{"compound": "dried amorphous SiO2, with strained, exposed Si and 1.4 free OH per nm²", "system": "surface Si atom (bonded to 3 O, and to O of the adsorbate; 1.0 Å below the adsorbate-free surface's top heavy atom) beside reacted acetic acid (split into C2H3O2 (on Si) and H (on O)), coverage 0.69 per nm²", "method": "r2SCAN on r2SCAN+rVV10 geometries", "remark": "one small patch, and a learned potential made the glass; the surface is metastable, as it has a lower form; other products may be lower", "net Bader charge of the silicon atom in the ground state [e]": 3.22, "final-state partial charge on Si from Bader analysis, including the charge of the core hole [e]": 3.45}
{"compound": "chlorine-passivated Si(111) surface with one Cl per outermost Si atom", "system": "surface Si atom (bonded to 3 Si, and to C of the adsorbate; 2.0 Å below the adsorbate-free surface's top heavy atom) beside reacted AlMe3 (split into C2H6AlCl (with Cl from the slab, with no bond to the surface) and CH3 (on Si)), coverage 0.87 × 10¹⁴ cm⁻²", "method": "r2SCAN on r2SCAN+rVV10 geometries", "remark": "other products may be lower", "net Bader charge of the silicon atom in the ground state [e]": 0.93, "final-state partial charge on Si from Bader analysis, including the charge of the core hole [e]": -0.74}